{"compound": "(0 0 1) C54-titanium disilicide surface", "system": "slab thickness = 8.6 Å", "method": "r²SCAN", "remark": "doubtful: it includes the strain energy of another functional's geometry", "surface energy [J/m2]": 2.04}
{"compound": "La2O3", "space_group": "C2/m", "system": "neutral O vacancy (4-fold site), under -2.4% of biaxial strain in the (10-10) plane, 30-atom cell, O-rich", "method": "r²SCAN", "defect formation energy [eV]": 6.86}
{"compound": "BiSbTe3", "system": "Si substituting for Sb in a sheet, under +0.8% of biaxial strain in its plane, 14.3% Si", "method": "WC", "work function [eV]": 4.89}
{"compound": "diamond cubic Si", "space_group": "Fd-3m", "system": "(111) surface, 15.8 Å film, hydrogen-capped", "method": "PET-MAD-S 1.6 (machine-learned potential)", "surface energy relative to the bulk and H2 molecules [J/m²]": 0.206}